Computed values

Formula  System  Method  Remark  Result
gas-phase reaction Ca(OiPr)2 → Ca(OH)(OiPr) + propene  -  ωB97M-V//PBE0-D3(BJ)  not checked against measurements  one-step enthalpic barrier at 298 K 265.6 kJ mol⁻¹; single-step Gibbs free energy barrier at 298 K and 1 bar 265 kJ mol⁻¹; single-step Gibbs free energy barrier at 500 K and 1 bar 264 kJ mol⁻¹; single-step Gibbs free energy barrier at 700 K and 1 bar 264 kJ mol⁻¹
gas-phase reaction SnH3(NEtMe) → SnH4 + MeN=CHMe  -  ωB97M(2)//PBE0-D3(BJ)  not checked against measurements  one-step enthalpic barrier at 298 K 254.9 kJ mol⁻¹
gas-phase abstraction Mo(PhEt)2 + H → Mo(cyclo[C(CHCH3)CHCHCHCHCH])(PhEt) + H2  PhEt: ethylbenzene  r2SCAN-D4//ωB97X-D3(BJ)  the same calculation in ωB97M-V missed its lab check on activation energies  activation enthalpy at 298 K relative to the separated reactants on the doublet surface -8.8 kJ mol⁻¹
gas-phase reaction Bi(NHMe)3 → BiH(NHMe)2 + HN=CH2  -  ωB97M(2)//PBE0-D3(BJ)  not checked against measurements  one-step enthalpic barrier at 298 K 187.6 kJ mol⁻¹
vapor-phase conversion of RhCl(PF3) into Rh(C2H5)ClI(PF3) via CH3CH2I oxidative addition  -  ωB97M-V//ωB97X-D3(BJ)  this method missed its lab check on activation energies; backside and radical paths weren't searched  H(TS) − H(separated reactants) at 298 K on the triplet (S = 1) surface 23.8 kJ mol⁻¹
gas-phase reaction BH2(NEt2) → BH + HNEt2  -  PBE0-D3(BJ)  not checked against measurements; the saddle lies below the separated products  one-step enthalpic barrier at 298 K 432.5 kJ mol⁻¹; entropy of activation at 298 K and 1 bar (one step) 1 J/(mol K)
the gas-phase abstraction PtCl2(CO)2 + H → PtCl(CO)2 + HCl  -  PW6B95-D3(BJ)//ωB97X-D3(BJ)  the same calculation in ωB97M-V missed its lab check on activation energies; strong spin-orbit coupling is left out  activation enthalpy at 298 K relative to the separated reactants on the doublet surface -51.6 kJ mol⁻¹
the gas-phase reaction In(OtBu)3 + NH3 → In(NH2)(OtBu)2 + tBuOH  -  r2SCAN-D4//PBE0-D3(BJ)  not checked against measurements; the saddle lies below the separated products; the reactants first form a complex; the barrier from the reactants' complex may be much higher  one-step barrier height in enthalpy at 298 K with respect to the free reactants -43.5 kJ mol⁻¹
gas-phase conversion of MoO2F2 to MoO2(CH3O)F via protonolysis by CH3OH with release of HF  -  CCSD(T)//ωB97X-D3(BJ)  the same calculation in ωB97M-V missed its lab check on activation energies; its basis overbinds saddles with such heavy atoms, so the barrier is probably too low  activation enthalpy at 298 K relative to the separated reactants on the singlet surface -1.7 kJ mol⁻¹
gas-phase reaction TaCl4(NHiPr) → TaCl4(NH2) + propene  -  PBE0-D3(BJ)  not checked against measurements  one-step enthalpic barrier at 298 K 236.7 kJ mol⁻¹; entropy of activation at 298 K and 1 bar (one step) 11 J/(mol K)
the gas-phase reaction InEt2(hmds) + NH3 → InEt2(NH2) + SiMe3(NHSiMe3)  hmds: bis(trimethylsilyl)amido  CCSD(T)//PBE0-D3(BJ)  not checked against measurements; the saddle lies below the separated products; the barrier from the reactants' complex may be much higher  one-step barrier height in enthalpy at 298 K with respect to the free reactants 2.9 kJ mol⁻¹
the gas-phase reaction In(iPr)3 → InH(iPr)2 + propene  -  r2SCAN-D4//PBE0-D3(BJ)  not checked against measurements  one-step enthalpic barrier at 298 K 118.7 kJ mol⁻¹
gas-phase reaction TiCl3(O2CH) → TiHCl3 + CO2  -  ωB97M-V//PBE0-D3(BJ)  not checked against measurements  one-step enthalpic barrier at 298 K 149.4 kJ mol⁻¹; single-step Gibbs free energy barrier at 298 K and 1 bar 150 kJ mol⁻¹; single-step Gibbs free energy barrier at 500 K and 1 bar 150 kJ mol⁻¹; single-step Gibbs free energy barrier at 700 K and 1 bar 150 kJ mol⁻¹
gas-phase reaction CH3CH2NHCH3 → CH3NH2 + C2H4  -  PBE0-D3(BJ)  the same calculation in ωB97M-V missed its lab check on main-group barriers  enthalpy barrier at 298 K for one step 268.3 kJ mol⁻¹; activation entropy at 298 K and 1 bar (one step) -3 J/(mol K)
the gas-phase reaction InCl2(NHtBu) → InCl2(NH2) + Me2C=CH2  -  ωB97M(2)//PBE0-D3(BJ)  not checked against measurements  one-step enthalpic barrier at 298 K 290.5 kJ mol⁻¹
gas-phase abstraction Ni(EtCp)2 + OH → Ni(cyclo[C(CHCH3)CHCHCHCH])(EtCp) + H2O  -  r2SCAN-D4//ωB97X-D3(BJ)  the same calculation in ωB97M-V missed its lab check on activation energies  activation enthalpy at 298 K relative to the separated reactants on the doublet surface -83.6 kJ mol⁻¹
gas-phase oxidative addition Ru(PhEt) + CH3OH → RuH(CH3O)(PhEt)  PhEt: ethylbenzene  PBE0-D3(BJ)//ωB97X-D3(BJ) (ωB97X-V for some structures)  the same calculation in ωB97M-V missed its lab check on activation energies  activation enthalpy at 298 K relative to the separated reactants on the singlet surface -6.2 kJ mol⁻¹
the gas-phase abstraction Ru(PhEt)(chd) + OH → Ru(cyclo[CH2CHCHCHCHCH])(PhEt) + H2O  PhEt: ethylbenzene, chd: 1,3-cyclohexadiene  ωB97M-V//ωB97X-D3(BJ)  this method missed its lab check on activation energies; part of the path wasn't followed, so the barrier may be higher  activation enthalpy at 298 K relative to the separated reactants on the doublet surface -57.9 kJ mol⁻¹
gas-phase reaction OCHNCO → NHCO + CO  -  optB88-vdW//PBE0-D3(BJ)  the same calculation in ωB97M-V missed its lab check on main-group barriers  enthalpy barrier at 298 K for one step 208.5 kJ mol⁻¹
gas-phase reaction Zr(N(CH3)2)4 + SiH(NH2)3 → ZrH(N(CH3)2)3 + Si(NH2)3(N(CH3)2)  second reactant: a molecular model of a hydride on nitride; surface modeled: silicon nitride  PBE0-D3(BJ)//ωB97X-D3(BJ)  not checked against measurements; the saddle lies below the separated products; another of the model's groups binds in the highest saddle, which may lie too low  activation enthalpy at 298 K relative to the separated reactants on the singlet surface -40.8 kJ mol⁻¹
the gas-phase reaction SiMe(NMe2)3 + HF → SiF(NMe2)3 + CH4  -  ωB97M(2)//PBE0-D3(BJ)  not checked against measurements; the barrier from the reactants' complex may be much higher  one-step barrier height in enthalpy at 298 K with respect to the free reactants 151.1 kJ mol⁻¹
gas-phase reaction In(acac)3 + HF → InF(acac)2 + Hacac  acac: acetylacetonato  PBE0-D3(BJ)  not checked against measurements; the saddle lies below the separated products; the barrier from the reactants' complex may be much higher  one-step barrier height in enthalpy at 298 K with respect to the free reactants 9.6 kJ mol⁻¹; entropy of the transition state relative to the separated reactants at 298 K and 1 bar, single step -150 J/(mol K)
gas-phase reaction MoCp2 + Si(NH2)4 → MoH(NHSi(NH2)3)Cp2  second reactant: a molecular model of an amino group; surface modeled: silicon nitride  PBE0-D3(BJ)//ωB97X-D3(BJ)  not checked against measurements  H(TS) − H(separated reactants) at 298 K on the triplet (S = 1) surface 143.1 kJ mol⁻¹
gas-phase reaction Ge(hfac)2 + H2O → Ge(OH)(hfac) + Hhfac  hfac: hexafluoroacetylacetonato  r2SCAN-D4//PBE0-D3(BJ)  not checked against measurements; the saddle lies below the separated products; the reactants first form a complex; the barrier from the reactants' complex may be much higher  one-step barrier height in enthalpy at 298 K with respect to the free reactants -17.3 kJ mol⁻¹
the gas-phase ligand exchange MoCl4 + SiH3N(CH3)2 → Mo(N(CH3)2)Cl3 + SiH3Cl  -  ωB97M-V//ωB97X-D3(BJ)  not checked against measurements  H(TS) − H(separated reactants) at 298 K on the triplet (S = 1) surface -13.6 kJ mol⁻¹
the gas-phase reaction Se(OiPr)2 → Se(OH)(OiPr) + propene  -  r2SCAN-D4//PBE0-D3(BJ)  not checked against measurements  one-step enthalpic barrier at 298 K 197.4 kJ mol⁻¹
the gas-phase reaction Ti(OtBu)4 + NH3 → Ti(NH2)(OtBu)3 + tBuOH  -  PBE0-D3(BJ)  not checked against measurements; the saddle lies below the separated products; the barrier from the reactants' complex may be much higher  one-step barrier height in enthalpy at 298 K with respect to the free reactants 60.6 kJ mol⁻¹; entropy of the transition state relative to the separated reactants at 298 K and 1 bar, single step -177 J/(mol K)
gas-phase conversion of InF3 to In(HCOO)F2 via protonolysis by HCOOH with release of HF  -  CCSD(T)//ωB97X-D3(BJ)  the same calculation in ωB97M-V missed its lab check on activation energies; the saddle lies below the separated products; its basis overbinds saddles with such heavy atoms, so the barrier is probably too low  activation enthalpy at 298 K relative to the separated reactants on the singlet surface -101.4 kJ mol⁻¹
gas-phase reaction SeH(nPr) → SeH2 + propene  -  r2SCAN-D4//PBE0-D3(BJ)  not checked against measurements  one-step enthalpic barrier at 298 K 240.0 kJ mol⁻¹
gas-phase reaction Be(NEtMe)2 → Be(NHMe)(NEtMe) + C2H4  -  ωB97M-V//PBE0-D3(BJ)  not checked against measurements  one-step enthalpic barrier at 298 K 294.2 kJ mol⁻¹; single-step Gibbs free energy barrier at 298 K and 1 bar 291 kJ mol⁻¹; single-step Gibbs free energy barrier at 500 K and 1 bar 289 kJ mol⁻¹; single-step Gibbs free energy barrier at 700 K and 1 bar 288 kJ mol⁻¹
gas-phase reaction Al(OEt)3 + H2O → Al(OH)(OEt)2 + EtOH  -  ωB97M-V//PBE0-D3(BJ)  not checked against measurements; the saddle lies below the separated products; the reactants first form a complex; the barrier from the reactants' complex may be much higher  one-step barrier height in enthalpy at 298 K with respect to the free reactants -64.4 kJ mol⁻¹; one-step Gibbs activation energy at 298 K and 1 bar with respect to the free reactants -16 kJ mol⁻¹; one-step Gibbs activation energy at 500 K and 1 bar with respect to the free reactants 17 kJ mol⁻¹; one-step Gibbs activation energy at 700 K and 1 bar with respect to the free reactants 50 kJ mol⁻¹
gas-phase reaction SiCl3(CH2CH2CH3) + Si(OH)(OSiH3)3 → SiCl2(OH)(CH2CH2CH3) + SiCl(OSiH3)3  second reactant: a molecular model of a lone silanol; surface modeled: silica  ωB97M-V//ωB97X-D3(BJ)  not checked against measurements; part of the path wasn't followed, so the barrier may be higher; a lower saddle may exist  activation enthalpy at 298 K relative to the separated reactants on the singlet surface 71.3 kJ mol⁻¹